crystal; symmetry; case; theory; remark; result
Mo1 Nb1 Si4 Ti1 V1; Pmm2; m/n superlattice, m = 1, n = 1; DFT (PBEsol); -; formation energy per atom -0.4 eV/atom
S4 Sn1 Zr1; P3m1; -; GW (G0W0 from PBE); -; computed E_g 1.7 eV
Co1 Cu4 Ir1 Ni2; Pm; m/n superlattice, m = 1, n = 1; DFT (PBE); -; average volume per atom 12 Å³/atom
Hf1 Mo1 N4 Zr2; Cm; -; MACE-MPA-0 (machine-learned potential); -; formation energy per atom -1.1 eV/atom
vanadium ditelluride; -; two-dimensional crystal, 2L, θ = 180°, Te atop Te; LDA (VWN); -; net magnetic moment μ 0.1 Bohr magnetons per atom
SnS2; -; sheet, two layers, parallel, S over S; PBE+D3(BJ); -; E_vac − E_VBM 6.7 eV
Br1 Cl4 Cs2 I1 Sn2; P4/mmm; m/n superlattice, m = 1, n = 1; RPBE; doubtful: it includes the strain energy of another functional's geometry; formation energy per atom -1.6 eV/atom
Al1 Ga1 Sb2; Cm; -; PET-MAD-S 1.6 (machine-learned potential); -; bulk modulus B_0 50 GPa